DFT results

In2O3(111) (bixbyite, clean surface), surface In atom (bonded to 5 O, and to O of the adsorbate; 0.9 Å below the adsorbate-free surface's top heavy atom) beside intact adsorbed iPrOH, surface coverage 0.56 nm⁻² by r²SCAN ΔSCF on r²SCAN+rVV10 geometries (remark: its calibration, in a metal, may not carry over) -> binding energy Eb of the indium 3d5/2 level with respect to the vacuum level of the surface without adsorbates (calibrated to one measured line) 449.31 eV
bare InP(110) surface, surface In atom (bonded to 3 P, and to C of the adsorbate; level with the adsorbate-free surface's top heavy atom) beside the adsorbed product of the step AlMe3 → AlMe2* + Me*, surface coverage 0.68 nm⁻² by r²SCAN ΔSCF on r²SCAN+rVV10 geometries (remark: its lab check passed, but had no case like this; its calibration, in a metal, may not carry over; the product may have lower forms) -> binding energy Eb of the indium 3d5/2 level with respect to the vacuum level of the surface without adsorbates (calibrated to one measured line) 448.90 eV